When a surface Si atom (bonded to 3 N, and to F of the adsorbate; 1.7 Å below the adsorbate-free surface's top heavy atom) beside reacted CF4 (split into CF2 (on N) and 2 × F (on Si)) on bare β-Si3N4(0001) (coverage 0.67 per nm²) is calculated with r2SCAN ΔSCF on r2SCAN+rVV10 geometries (remark: its lab check passed, but had no case like this; the surface is metastable, as it has a lower form; other products may be lower), the Si 2p3/2 binding energy (referenced to the vacuum level of the adsorbate-free surface, calibrated to one measured line) is 107.34 eV, the binding energy offset of the silicon 2p3/2 photoemission peak from the substrate's own peak is 0.54 eV, the Si 2p3/2 XPS shift due to initial-state effects, measured from the substrate's own peak is 0.26 eV and the Si 2p3/2 core-level shift from the substrate line (final-state part only) is 0.28 eV.
We ran PBEsol ΔSCF on r2SCAN+rVV10 geometries on a surface Si atom (bonded to 3 C, and to S of the adsorbate; 0.1 Å above the adsorbate-free surface's top heavy atom) beside reacted H2S (split into SH (on Si) and H (on C)) on bare 4H-SiC(11-20) (coverage 0.93 per nm²) (remark: its lab check passed, but had no case like this; other products may be lower) and found that its Si 2p3/2 binding energy (referenced to the vacuum level of the adsorbate-free surface, calibrated to one measured line) is 105.54 eV and its binding energy offset of the silicon 2p3/2 photoemission peak from the substrate's own peak is -0.03 eV.
When a Si atom (bonded to H and 3 C) of intact adsorbed SiHMe3 on bare, unpassivated (101) surface of the anatase polymorph of TiO2 (coverage = 0.86/nm2) is calculated with HSE06 ΔSCF on r2SCAN+rVV10 geometries (remark: its lab check passed, but had no case like this), the Si 2p3/2 binding energy (referenced to the vacuum level of the adsorbate-free surface, calibrated to one measured line) is 105.92 eV.
When a surface Si atom (bonded to 3 Ge, and to Ti of the adsorbate; 0.1 Å above the adsorbate-free surface's top heavy atom) beside the adsorbed product of the step Si-H* + Ti(OiPr)4 → Si-Ti(OiPr)3* + iPrOH on H:Si0.5Ge0.5(100)-(2×1) with both atoms of every dimer singly H-terminated (coverage = 0.82/nm2) is calculated with HSE06 ΔSCF on r2SCAN+rVV10 geometries (remark: its lab check passed, but had no case like this; one random arrangement of the alloy; the product may have lower forms), the Si 2p3/2 binding energy (referenced to the vacuum level of the adsorbate-free surface, calibrated to one measured line) is 103.68 eV and the binding energy offset of the silicon 2p3/2 photoemission peak from the substrate's own peak is -0.32 eV.
When a surface Si atom (bonded to 2 F and 2 O, and to O of the adsorbate; 1.2 Å below the adsorbate-free surface's top heavy atom) beside intact adsorbed MeOH on α-quartz SiO2(0001) with 9.7 F per nm² (coverage 0.70 per nm²) is calculated with PBEsol ΔSCF on r2SCAN+rVV10 geometries (remark: its lab check passed, but had no case like this), the Si 2p3/2 binding energy (referenced to the vacuum level of the adsorbate-free surface, calibrated to one measured line) is 109.81 eV and the binding energy offset of the silicon 2p3/2 photoemission peak from the substrate's own peak is 0.41 eV.
We ran PBEsol ΔSCF on r2SCAN+rVV10 geometries on a Si atom (in C6H18N3Si; bonded to 3 N, and to Ta of the surface) of reacted SiH(NMe2)3 (split into C6H18N3Si (on Ta) and H (on Ta)) on bare Ta(110) slab (coverage = 0.81/nm2) (remark: its lab check passed, but had no case like this; other products may be lower) and found that its Si 2p3/2 core-level binding energy relative to EF (calibrated against one experimental peak) is 100.68 eV.
When a surface Si atom (bonded to 4 Ni and Si, and to N of the adsorbate; 0.2 Å above the adsorbate-free surface's top heavy atom) beside reacted SiMe3(NHSiMe3) (split into C3H9Si (on Si) and C3H10NSi (on Si)) on clean (010)-oriented NiSi surface (Pnma convention, b shorter than a and c) (coverage = 0.44/nm2) is calculated with PBEsol ΔSCF on r2SCAN+rVV10 geometries (remark: its lab check passed, but had no case like this; the thin slab distorts; the surface is metastable, as it has a lower form; other products may be lower), the Si 2p3/2 core-level binding energy relative to EF (calibrated against one experimental peak) is 99.74 eV and the binding energy offset of the silicon 2p3/2 photoemission peak from the substrate's own peak is -0.02 eV.
We ran PBEsol ΔSCF on r2SCAN+rVV10 geometries on a Si atom (bonded to N and 3 C; one of 2 alike) of intact adsorbed SiMe3(NHSiMe3) on amorphous HfO2 with 6.7 F per nm² (coverage 0.84 per nm²) (remark: its lab check passed, but had no case like this; one small patch, and a learned potential made the glass; the surface is metastable, as it has a lower form) and found that its Si 2p3/2 binding energy (referenced to the vacuum level of the adsorbate-free surface, calibrated to one measured line) is 106.28 eV.
When a surface Si atom (bonded to 3 Co and 2 Si, and to Cl and W of the adsorbate; 0.1 Å above the adsorbate-free surface's top heavy atom) beside reacted WOCl4 (split into Cl2OW (on Co and Si), Cl (on Si) and Cl (on Co and Si)) on adsorbate-free CoSi2(111) cut to expose an intact Si-Co-Si sandwich layer (coverage = 0.91/nm2) is calculated with PBEsol ΔSCF on r2SCAN+rVV10 geometries (remark: its lab check passed, but had no case like this; other products may be lower), the Si 2p3/2 core-level binding energy relative to EF (calibrated against one experimental peak) is 99.75 eV and the binding energy offset of the silicon 2p3/2 photoemission peak from the substrate's own peak is 0.18 eV.
When a surface Si atom (bonded to O and 2 Si, and to Cl of the adsorbate; 1.5 Å below the adsorbate-free surface's top heavy atom) beside reacted PCl3 (split into Cl2P (on Si) and Cl (on Si)) on Si(100)-(2×1) with every dimer capped by one OH and one H, the OH groups aligned on one side of the row (coverage = 0.85/nm2) is calculated with HSE06 ΔSCF on r2SCAN+rVV10 geometries (remark: its lab check passed, but had no case like this; the surface is metastable, as it has a lower form; other products may be lower), the Si 2p3/2 binding energy (referenced to the vacuum level of the adsorbate-free surface, calibrated to one measured line) is 105.54 eV and the binding energy offset of the silicon 2p3/2 photoemission peak from the substrate's own peak is 1.85 eV.
When a Si atom (in C3H9Si; bonded to 3 C, and to Pd of the surface) of reacted SiHMe3 (split into C3H9Si (on Pd) and H (on Pd)) on bare Pd(111) slab (coverage = 0.95/nm2) is calculated with r2SCAN ΔSCF on r2SCAN+rVV10 geometries (remark: its lab check passed, but had no case like this; other products may be lower), the Si 2p3/2 core-level binding energy relative to EF (calibrated against one experimental peak) is 99.14 eV.
When a Si atom (bonded to 4 F, and to O of the surface) of intact adsorbed SiF4 on bare, unpassivated (-111) surface of the monoclinic polymorph of ZrO2 (coverage = 0.75/nm2) is calculated with HSE06 ΔSCF on r2SCAN+rVV10 geometries (remark: its lab check passed, but had no case like this; at best metastable, as a reacted form is lower), the Si 2p3/2 binding energy (referenced to the vacuum level of the adsorbate-free surface, calibrated to one measured line) is 108.77 eV.
We ran PBEsol ΔSCF on r2SCAN+rVV10 geometries on a surface Si atom (bonded to 4 Ti and Si, and to Ti of the adsorbate; 0.1 Å above the adsorbate-free surface's top heavy atom) beside reacted TiCp(NMe2)3 (split into C6H18N3Ti (on Si and Ti) and C5H5 (on Ti)) on bare C54-TiSi2(001) (coverage 0.64 per nm²) (remark: its lab check passed, but had no case like this; the thin slab distorts; the surface is metastable, as it has a lower form; other products may be lower) and found that its Si 2p3/2 core-level binding energy relative to EF (calibrated against one experimental peak) is 99.23 eV and its binding energy offset of the silicon 2p3/2 photoemission peak from the substrate's own peak is 0.07 eV.
When a Si atom (in C4H13N2Si; bonded to H and 2 N, and to O of the surface) of the adsorbed product of the step O-H* + SiH(NMe2)3 → O-SiH(NMe2)2* + HNMe2 on hydroxylated wurtzite ZnO(10-10) with 3.0 terminal OH, 3.0 bridging OH and 3.0 H2O per nm² (coverage = 0.75/nm2) is calculated with HSE06 ΔSCF on r2SCAN+rVV10 geometries (remark: its lab check passed, but had no case like this; the product may have lower forms), the Si 2p3/2 binding energy (referenced to the vacuum level of the adsorbate-free surface, calibrated to one measured line) is 105.82 eV.
We ran r2SCAN ΔSCF on r2SCAN+rVV10 geometries on a Si atom (in C2H6ClSi; bonded to 2 C and Cl, and to Ti of the surface) of reacted SiMe2Cl2 (split into C2H6ClSi (on Ti) and Cl (on Ti)) on clean TiN(100) surface (coverage = 0.86/nm2) (remark: its lab check passed, but had no case like this; other products may be lower) and found that its Si 2p3/2 core-level binding energy relative to EF (calibrated against one experimental peak) is 100.17 eV.
When a Si atom (bonded to N and 3 C; one of 2 alike) of intact adsorbed SiMe3(NHSiMe3) on bare InP(110) (coverage 0.68 per nm²) is calculated with HSE06 ΔSCF on r2SCAN+rVV10 geometries (remark: its lab check passed, but had no case like this), the Si 2p3/2 binding energy (referenced to the vacuum level of the adsorbate-free surface, calibrated to one measured line) is 106.08 eV.